According to r2SCAN+U+rVV10, TlMnNpBr6 (space group P-31c, no. 163) has a calculated E_gap of 1.96 eV.

At the r2SCAN level, LaScAu2Ga2 (space group P-3m1, no. 164) shows a DOS(E_F) of 0.34 per eV per atom.

At the r2SCAN level, LaMgAl4 (space group P6/mmm, no. 191) shows a spectral reflectance R(λ) at 450 nm of 63 %, a spectral reflectance R(λ) at 550 nm of 64 %, a spectral reflectance R(λ) at 633 nm of 66 % and a spectral reflectance R(λ) at 650 nm of 67 %.

According to r2SCAN+U, GaVO3 (space group Pnma) has an O 2p PDOS per atom integrated over occupied states of 5.0 and a normalized first moment of the occupied O 2p projected density of states about the VBM of -4.46 eV.